[GGA-PBE] rhombohedral AlGa3O6 (R3), (0001) biaxial strain, ε∥ = +3%, ε⊥ = 0: CBM effective mass = 0.22 mₑ
[GGA-PBEsol] LaZrCoAu (Amm2): volume = 21 A^3/atom
[GGA-PBEsol] tetragonal Pb2TiNbO6 (P4/mmm), applied [100]–[001] shear of +1.5%: electronic density of states near the Fermi level (within about 0.2 eV) = 0.239 states/eV per atom
[PET-OMAD-S (machine-learned potential)] Ni2NF (P-4m2): volume = 10 A^3/atom
[PBE+U] CrNiSiO5 (C2/c): maximum local spin moment = 2.230 μ_B
[GGA-PBE] orthorhombic HfGeSi2O8 (Pmmm) (remark: doubtful: it includes the strain energy of another functional's geometry): formation enthalpy = -2.3 eV per atom
[GGA-PBEsol] rhombohedral La2Au4HgGe (R-3m): electronic density of states near the Fermi level (within about 0.2 eV) = 0.443 states/eV per atom
[PBE+U] rhombohedral Fe3AsO4F3 (R3): volume = 18 A^3/atom